First-principles data

Calculations on Mn1 O12 V4 in C2, No. 5 with r²SCAN+U yield a mean spins with what they induce (Mn) of 3 μB.

Calculations on Cl6 Cs1 Mo1 in R3m, No. 160 with r²SCAN+U+rVV10 yield a mean spins with what they induce (Mo) of 1 μB.

Calculations on Fe1 Te1 Y3 in P2$_1$/m, No. 11 with DFT-r2SCAN yield a mean spins with what they induce (Fe) of 1.46 μB.

With DFT-r2SCAN, we obtain for Y2CoC4 in Ibam a mean spins with what they induce (Co) of 0.78 μB.

Calculations on Al1 Fe2 Ti1 in P4/mmm, No. 123 with DFT-r2SCAN yield a mean spins with what they induce (Fe) of 1.33 μB.

Calculations on As1 O6 Pt1 Sr1 in P312, No. 149 with DFT-r2SCAN yield a mean spins with what they induce (Pt) of 1 μB.

Calculations on Ag1 Cu2 F8 in I222, No. 23 with DFT-r2SCAN yield a mean spins with what they induce (Ag) of 1 μB.

With DFT-r2SCAN, we obtain for Nb2 O12 P3 in C2/c, No. 15 a mean spins with what they induce (Nb) of 0.50 μB.